First-principles data

According to vdW-DF-cx, Pb5GeO8 (P-1) (+2% biaxial strain in the (001) plane, other dimensions held) has a calculated E$_g$ of 2.12 eV.
At the r²SCAN level, Hf$_6$C$_2$B (P$\bar{3}$1c) shows a heat of formation of -0.65 eV per atom.
According to AM05, Tl$_2$CrF$_6$ (P$\bar{3}$m1) has a DOS within ~0.2 eV of E$_F$ of 0.779 states/eV per atom, a spin polarisation in the vicinity of the Fermi level of 100 % and a maximum site-projected spin moment of 1.939 Bohr magnetons.
According to RS-DDH, CsAlTe2 (C2/c) has a calculated E$_g$ of 3.32 eV.
At the r²SCAN level, Zr$_4$NbC$_4$ (I4/m) shows a DOS within ~0.2 eV of E$_F$ of 0.466 states/eV per atom, a VRH shear modulus G of 126.5 GPa, a Hill-averaged Young's modulus of 312.6 GPa, a second-order elastic constant C$_{11}$ of 385.4 GPa, a second-order elastic constant C$_{12}$ of 78.74 GPa and a second-order elastic constant C$_{13}$ of 121.4 GPa.
According to HSE06, NaAg$_2$AlF$_6$ (Fm$\bar{3}$m) (at 3 gigapascals) has an electron effective mass m* of 0.50 mₑ.
According to PET-OMAD-S (machine-learned potential), D024 TiPt$_3$ (P6$_3$/mmc) ((10$\bar{1}$0)-plane biaxial strain: +0.5%) has a strain energy per atom of 1.012 meV atom⁻¹ and an average in-plane stress (tensile positive) of 2.168 GPa.
According to PBEsol, BaScAuTe$_3$ (Cmcm) ((001)-plane biaxial strain: -1.6%) (remark: doubtful: the gap is so narrow that the bands may be crossed or inverted) has a calculated minimum direct band gap of 0.288 eV.
According to LDA, CdHg$_2$Zn$_2$Te$_5$ (R3m) (remark: doubtful: it includes the strain energy of another functional's geometry) has a heat of formation of -0.13 eV per atom.
According to PBEsol, CsRbH2 (P4/mmm) (remark: without LO-TO splitting) has a highest phonon wavenumber at q = 0 (without LO–TO splitting) of 716 cm-1.
According to PBEsol, NaAg$_3$ZrSe$_2$S$_2$ (Cmm2) has a heat of formation of -0.73 eV per atom.
At the MS1 level, TiMnTe$_4$ (C2/m) shows a DOS within ~0.2 eV of E$_F$ of 0.392 states/eV per atom, a spin polarisation in the vicinity of the Fermi level of 57.74 % and a maximum site-projected spin moment of 3.575 Bohr magnetons.
According to PBEsol, SrAuAl$_2$Ge (I4mm) has an average volume per atom of 20.6 Å^3/atom.
According to PBEsol, TiAg2Al (P4/mmm) has a DOS within ~0.2 eV of E$_F$ of 0.653 states/eV per atom, an average Fermi velocity of 4.766 10⁵ m/s, a spin polarisation in the vicinity of the Fermi level of 0.29 % and a maximum site-projected spin moment of 0.787 Bohr magnetons.
At the EAM (force field) level, CoPt$_2$Cu$_2$ (P$\bar{3}$m1) (under uniaxial strain of +2.4% in the [0001] direction, other dimensions fixed) shows a strain energy per atom of 4.821 meV atom⁻¹ and an applied uniaxial stress (σ > 0 for tension) of 4.754 GPa.
At the BEEF-vdW level, Nb6FeRu (Pm-3) shows a Poisson's ratio (Voigt–Reuss–Hill average) of 0.338, a polycrystalline longitudinal elastic wave velocity v$_l$ of 5.772 km s⁻¹, a speed of sound (shear waves, polycrystal) of 2.855 km s⁻¹ and a Debye temperature (elastic) of 372.6 K.